Simulation summary

| Formula | Space group | Functional | Remark | Transverse elastic wave velocity in the polycrystal [km s⁻¹] | θD^el [K] |
|---|---|---|---|---|---|
| W2P3N | Cm | DFT-r2SCAN | - | 3.310 | 449.9 |
| In2AlGaP2As2 | Fmm2 | DFT-PBEsol | - | 2.766 | 318.1 |
| Ta3Nb3Fe7 | R3m | SevenNet-l3i5 (machine-learned potential) | - | 2.466 | 341.4 |
| Ga4As2BrCl | Pm | MACE-MPA-0 (machine-learned potential) | doubtful: it relaxed to a cell whose proportions differ from the given one's by over 8% | 1.617 | 172.7 |
| Lu3Pt3InSn2 | Amm2 | PET-OMAD-S (machine-learned potential) | - | 1.822 | 222.7 |
| Ta4Fe4BiSb3 | P-43m | MACE-MPA-0 (machine-learned potential) | - | 2.299 | 298.2 |
| Ti3CN2 | Immm | PET-OMAD-S (machine-learned potential) | - | 5.866 | 914.0 |
| GaFe3O6 | R3 | PET-OMat-S (machine-learned potential) | - | 3.972 | 604.3 |
| Y3GaO6 | R3 | SevenNet-0 (machine-learned potential) | - | 3.287 | 459.6 |
| Na3LiBrCl3 | R3m | PET-OMat-S (machine-learned potential) | - | 1.489 | 162.9 |
| MgCd7S4Te2Se2 | Pm | PET-MAD-S 1.6+D3(BJ) (machine-learned potential) | - | 1.728 | 191.7 |
| Tl2SrPbI6 | C2/m | PET-MAD-S 1.6 (machine-learned potential) | - | 1.076 | 102.4 |
| ordered Si0.625Ge0.375 | P-43m | Tersoff (force field) | - | 3.955 | 473.7 |
| Ta4Si3C | Pm-3m | DFT-PBE | - | 2.866 | 380.6 |
| Ti4Ni4SiGe3 | Pm | SevenNet-l3i5 (machine-learned potential) | - | 2.925 | 407.3 |
| VMoH | Cm | AM05 | - | 3.420 | 525.0 |
| ordered Sc0.5In0.5N | Pmmn | DFT-PBE | - | 4.056 | 581.1 |
| ordered Si0.375Ge0.625 | P-43m | DFT-r2SCAN | - | 3.800 | 447.5 |
| Ti4Co4SbAs3 | P-43m | DFT-PBE | - | 3.471 | 463.4 |
| Cd3ZnTe2S2 | Cmm2 | PET-MAD-S 1.6+D3(BJ) (machine-learned potential) | - | 1.794 | 198.1 |
| AlInB3N5 | Cm | PET-OMAD-S (machine-learned potential) | - | 5.416 | 889.4 |
| Au6AsPS6 | R3 | PET-MAD-S 1.6 (machine-learned potential) | - | 1.056 | 126.2 |
| MgZnAl4S8 | F-43m | DFT-PBEsol | - | 3.681 | 465.5 |
| YGaAl2O6 | R3 | MACE-MPA-0 (machine-learned potential) | - | 4.031 | 615.5 |
| Ge3SnSi2N8 | R-3m | PET-OMAD-S (machine-learned potential) | - | 5.379 | 823.6 |
| Ta2Nb2PN3 | C2 | PET-MAD-S 1.6 (machine-learned potential) | - | 4.039 | 579.6 |
| Pd6Si2Ge | P-6 | PET-OMAD-S (machine-learned potential) | - | 2.381 | 329.8 |
| ordered CdTe0.25Se0.75 | P-43m | PET-MAD-S 1.6 (machine-learned potential) | - | 1.605 | 172.2 |
| Cs2NaLiSiO4 | P1 | MACE-MPA-0 (machine-learned potential) | - | 1.824 | 232.0 |
| SnSiGeO6 | P1 | MACE-MPA-0 (machine-learned potential) | - | 2.376 | 315.1 |
| SnSiGe2 | Cm | PET-OMAD-S (machine-learned potential) | - | 2.298 | 257.9 |
| K3AuSi3Ge | Pmn21 | PET-MAD-S 1.6 (machine-learned potential) | - | 1.767 | 190.7 |